At the MS-PBEl level, the Sr-Ca-Pt-Ga compound SrCaPt6Ga4 (P6/mmm) shows an energy of mixing ΔE_mix (reference states: SrPt3Ga2 and CaPt3Ga2, both in space group P6/mmm) of 1.041 meV/atom.